Simulation summary

AsNdOZn (space group P4/nmm, No. 129); r2SCAN; mean atoms-in-molecules (AIM) basin volume for Nd 18.0 Å³; mean atoms-in-molecules (AIM) basin volume for Zn 14.1 Å³; mean atoms-in-molecules (AIM) basin volume for As 28.4 Å³; mean atoms-in-molecules (AIM) basin volume for O 13.2 Å³
As4Co6Y (space group P-6m2, No. 187); r2SCAN; mean atoms-in-molecules (AIM) basin volume for Y 13.7 Å³; mean atoms-in-molecules (AIM) basin volume for Co 11.3 Å³; mean atoms-in-molecules (AIM) basin volume for As 16.2 Å³
Cl6RbTlZn2 (space group C2/c, No. 15); r2SCAN+rVV10; mean atoms-in-molecules (AIM) basin volume for Rb 27.0 Å³; mean atoms-in-molecules (AIM) basin volume for Tl 30.5 Å³; mean atoms-in-molecules (AIM) basin volume for Zn 12.1 Å³; mean atoms-in-molecules (AIM) basin volume for Cl 29.6 Å³
pseudo-hollandite Cr5S8Tl; r2SCAN; mean atoms-in-molecules (AIM) basin volume for Tl 28.6 Å³; mean atoms-in-molecules (AIM) basin volume for Cr 9.5 Å³; mean atoms-in-molecules (AIM) basin volume for S 22.9 Å³